Calculated properties

Q: What does HSE06-D3(BJ) on r2SCAN+rVV10 geometries give for a stack of α-In2Se3 (fourfold side down), α-In2Se3 (fourfold side up) and α-In2Se3 (fourfold side down) (bottom to top) in AbBcA CbAaC BcCaB stacking (sites lettered from the bottom, anions in capitals) (remark: not checked against measurements)?
A: The out-of-plane potential difference (top minus bottom, in vacuum) is -1413.8 mV and the OOP 2D polarization (positive when pointing up) is -12.518 pC/m.

Task: estimate the HSE06-D3(BJ) on r2SCAN+rVV10 geometries result for a bilayer of WSSe (S-W-Se from the bottom) on MoSSe (Se-Mo-S from the bottom) in AbA AbA stacking (stacking written from the bottom layer up, anion sites capitalized, lattice mismatch fully accommodated by strain) (remark: not checked against measurements).
Answer: out-of-plane potential difference (top minus bottom, in vacuum) -25.7 mV

Task: estimate the rev-vdW-DF2 result for a parallel bilayer of MoS2 in AbA BcB stacking (at -2% biaxial strain, sites lettered from the bottom, anions in capitals) (remark: not checked against measurements).
Answer: out-of-plane potential difference (top minus bottom, in vacuum) -55.7 mV, interlayer shear phonon frequency with the layers treated as rigid 22.0 cm-1, interlayer breathing frequency ωLB in the rigid-layer model 36.5 cm-1, energy splitting of the two highest occupied bands at K 60 meV and interlayer electrostatic potential difference (top minus bottom, averaged over each layer's atoms) -53.3 mV

Task: estimate the rev-vdW-DF2 result for the WSe2 (bottom)/H-MoSTe (top) bilayer with AbA CaC stacking and S-Mo-Te planes in ascending order (stacking written from the bottom layer up, anion sites capitalized, lattice mismatch fully accommodated by strain) (remark: not checked against measurements).
Answer: out-of-plane potential difference (top minus bottom, in vacuum) 1400.1 mV, interlayer shear phonon frequency with the layers treated as rigid 15.6 cm-1 and interlayer breathing frequency ωLB in the rigid-layer model 28.5 cm-1